First-principles data

* YNi4Au8 (space group I4/mmm): DFT-r2SCAN E_f -0.20 eV per atom
* BaMgZn2F8 (space group P-1): DFT-HSE06 computed band gap 6.81 eV
* Pt2Au3Zn4 (space group C2/m): DFT-r2SCAN computed E_g (with SOC) 0.00 eV
* PdSi4P4 (space group P1): DFT-r2SCAN ρλ product along the least favorable axis 683 ×10⁻¹⁶ Ω m²
* Zr2Ni9Cu (space group P4/mmm): DFT-r2SCAN shortest Ni–Cu bond length 2.46 Å, distance between nearest nickel atoms 2.46 Å, shortest Zr–Ni bond length 2.60 Å
* Y2Zn3Sn3 (space group Pmmm): DFT-r2SCAN 4d orbital population per Y atom (occupied states) 2.7, centroid of the occupied Y 4d PDOS (E_F = 0) -2.47 eV, 3d orbital population per Zn atom (occupied states) 10, centroid of the occupied Zn 3d PDOS (E_F = 0) -7.50 eV, 5s orbital population per Sn atom (occupied states) 1.5, centroid of the occupied Sn 5s PDOS (E_F = 0) -7.65 eV
* CaPt4Bi12 (space group Im-3): r2SCAN+rVV10 bulk modulus 76 GPa
* LiBi2PtO6 (space group P21/c): DFT-HSE06 maximum magnitude of the atomic-sphere moment μ(O) 0.21 μ_B, maximum magnitude of the atomic-sphere moment μ(Pt) 0.15 μ_B
* C6H5AsN2S2 (space group P-1): r2SCAN+rVV10 energy above the convex hull 341 meV atom⁻¹, atomization energy per atom 4.65 eV per atom, theoretical density 2.03 g/cm³
* Li5TcN4 (space group Pmmn): r2SCAN shifted to the HSE06 gap n (E ∥ a, λ = 589 nm) 2.47, refractive index n_b at 589 nm 2.52, RI at 589 nm (along c) 2.37
* Cu2Ge(PO4)2(OH)2·4H2O (space group P21/c): DFT-HSE06 computed minimum direct band gap 4.74 eV
* Cu3Sb2 (space group Ibam): DFT-r2SCAN mean Bader atomic volume of copper 13.7 Å^3, mean Bader atomic volume of antimony 24.2 Å^3